ωB97M-V/SMD//B3LYP-D4 predicts that the aqueous cleavage of the Si-O bond of Si(OSi(OH)3)(OH)2-OSi(OH)3 (a cluster model of SiO2) by HF (1 M etchant, 3 more waters treated explicitly, associative channel) (remark: this method missed its lab check) has a gas-phase electronic part of the Gibbs energy barrier at 25 °C of -23.9 kJ/mol, a continuum solvation part of the Gibbs energy barrier at 25 °C of -4.1 kJ/mol, a zero-point part of the Gibbs energy barrier at 25 °C of 17.1 kJ/mol, a thermal enthalpy part of the Gibbs energy barrier at 25 °C of -5.6 kJ/mol and an entropic (-TΔS) part of the Gibbs energy barrier at 25 °C of 65.8 kJ/mol. r²SCAN predicts that a Ga atom (bonded to 4 O; 3.52 Å from the defect) at an O vacancy (charge +2; the missing O was bonded to 2 In and 1 Zn; nearest metals In at 2.2 Å, In at 2.5 Å, Zn at 2.7 Å, Ga at 3.4 Å and Ga at 3.5 Å) in amorphous indium gallium zinc oxide with an atomic ratio of In:Ga:Zn = 1:3:2 (remark: such values missed their lab check; a learned potential made the glass; includes a lasting rearrangement of the glass) has a quadrupole coupling C_Q of ⁷¹Ga of 38.1 MHz and a field-gradient asymmetry η of 0.24.